Simulation summary

C1 N1 Nb1 Ta1 (P3m1), neutral point defect N_{C}, 36-atom cell / r²SCAN / average outward displacement of the defect's nearest neighbors: 0.004 angstrom / maximum change in position of a host atom: 0.016 angstrom
Al2CTe (R3m), (11-20) surface, 9.0 Å film / PBEsol / electron affinity (EA): 4.03 eV
Ca2TeSe (P4/mmm) / LDA / bulk modulus B: 50 GPa
β-copper(I) tetraiodomercurate(II) (I4̄2m), (101) face, 10.8 Å film / r²SCAN / E_vac − E_VBM: 5.39 eV
Cs2SiCl5F (I4mm) / r2SCAN+rVV10 (remark: doubtful: it includes the strain energy of another functional's geometry) / excess enthalpy over a mechanical mixture of Fm3̄m Cs₂SiF₆ and Fm3̄m Cs₂SiCl₆: 10.24 meV atom⁻¹
Ge1 S1 Sb2 Te3, freestanding sheet / revTPSS (remark: doubtful) / electron affinity (EA): 4.67 eV
Al3 Ga2 In1 N6 (P3m1) / PBE / length of lattice vector a: 3.223 angstrom / c lattice constant: 15.82 angstrom
ordered Mg₀.₅Zn₀.₅O (P3m1), neutral point defect Mg_{Zn}, 36-atom cell, from the pure elements / PBE+D3(BJ) (remark: doubtful: it includes the strain energy of another functional's geometry) / formation energy: -2.31 eV
ordered Si₁.₅Ge₁.₅N₄ (Pm) / PET-OMAD-S (machine-learned potential) / atomic volume: 11.4 A^3/atom
Cd2 Mn3 Te5 (Cm), point defect Se_{Te} (site 4 of 5), 1 in 15 / PBEsol (remark: not the ground state) / length of lattice vector a: 7.761 angstrom / length of lattice vector b: 4.480 angstrom / c lattice constant: 18.26 angstrom / mean dopant-site bond length (CN = 4): 2.577 angstrom / per-atom volume change ΔV/V0: -1.523 %
Ge2Bi2Se5 (P-3m1) / LDA / hole effective mass (harmonic mean over directions): 0.230 m_e
ordered Sn₀.₂₅Ge₀.₁₂₅Si₀.₆₂₅ (R3m), point defect Ga_{Si} (next to 4 Sn), 20% Ga / r2SCAN+SOC / mean density of states in a window of roughly ±0.4 eV centred on EF: 0.159 states/eV per atom
InGaN2 (I-42d), (110) surface, 3.4 Å film / PBE / E_vac − E_VBM: 5.53 eV
ordered Cd₀.₄Hg₀.₂Zn₀.₄Se (Cm) / PBE (remark: doubtful: the gap is so narrow that the bands may be inverted) / hole effective mass (harmonic mean over directions): 0.090 m_e
Al2 As1 Ga2 N2 P1 (P2), point defect Sb_{P}, 1 in 4 / r²SCAN / length of lattice vector a: 5.037 angstrom / length of lattice vector b: 5.020 angstrom / c lattice constant: 5.052 angstrom / mean dopant-site bond length (CN = 4): 2.509 angstrom / per-atom volume change ΔV/V0: 2.485 %
Al1 As1 W1(110) slab (I4mm), 9.3 Å film / PBE (remark: doubtful: it includes the strain energy of another functional's geometry) / surface energy per unit area: 1.75 J/m²
hexagonal lanthanum oxysulfide(112̄0) slab, 10.2 Å film / SevenNet-0 (machine-learned potential) / surface energy per unit area: 0.81 J/m²
Al1 Ga1 O3(112̄0) slab (R3c), 9.9 Å film / PBE+D3 / E_vac − E_VBM: 7.03 eV
wurtzite magnesium sulfide(101̄0) slab, 3.5 Å film / WC / E_vac − E_VBM: 6.39 eV
Al6 Ir1 Ni2 Pt1 Rh2 (I4mm) / PBE / enthalpy of formation: -0.88 eV atom⁻¹
W4Mo3 (I4/mmm), (110) surface, 6.7 Å film / r²SCAN / work function Φ: 4.79 eV
Se4 Ta1 W1 (Pmmn), freestanding sheet, 2 layers / PBE+D3(BJ) / cleavage energy Ecl: 0.63 J/m²
As1 Ga3 P2(112̄0) slab (P3m1), 7.7 Å film / LDA / average nearest-neighbor distance ⟨dNN⟩: 2.328 angstrom / film thickness t from the outermost nuclear positions: 6.497 angstrom / separation of the closest pair of atoms: 2.300 angstrom
Co2 Pd1, slab cut parallel to the (001) plane, about 12 Å thick ({110} on the underlying cubic axes), with Fe for the outermost Co / PBEsol / mean density of states in a window of roughly ±0.2 eV centred on EF: 1.241 states/eV per atom / spin polarization near EF: -77.23 % / largest atomic spin magnetic moment: 3.005 Bohr magnetons
InI, sheet / HSE06 / theoretical E_gap: 2.77 eV
ordered W₀.₅Mo₀.₅Al₅ (P312), neutral point defect Vac_{Al} (site 3 of 5), 36-atom cell, from the pure elements / LDA (remark: doubtful: it includes the strain energy of another functional's geometry) / formation energy: 2.25 eV
Ag (silver) (Fm3̄m), point defect Au_{Ag}, 1 in 27 / SCAN (remark: doubtful) / mean density of states in a window of roughly ±0.4 eV centred on EF: 0.262 states/eV per atom
Co1 Fe2 Ni1(100) slab (I4/mmm), 3.6 Å film / PBE / mean density of states in a window of roughly ±0.2 eV centred on EF: 1.270 states/eV per atom / spin polarization near EF: -72.96 % / largest atomic spin magnetic moment: 2.967 Bohr magnetons
Ge2NPO (Cc), (010) surface, 9.3 Å film / PBEsol / electron affinity (EA): 4.48 eV
MnP-type tungsten phosphide(100) slab, 5.7 Å film / r²SCAN / mean density of states in a window of roughly ±0.2 eV centred on EF: 0.483 states/eV per atom
Ni1 Pd1 Si2 (Pmn2₁) / MACE-MPA-0 (machine-learned potential) / lowest zone-center optical phonon frequency (negative if imaginary): 99.14 cm⁻¹
Pd4Co2Si3 (Amm2) / PBE (remark: doubtful: it includes the strain energy of another functional's geometry) / enthalpy of formation: -0.50 eV atom⁻¹